HSE06+D3 predicts that rhombohedral Sn<sub>3</sub>S<sub>5</sub> (R3m, #160) has a theoretical smallest direct gap of 1.95 eV, a mass density of 4.69 g cm⁻³ and an energy above the convex hull of competing phases of 47 meV atom⁻¹.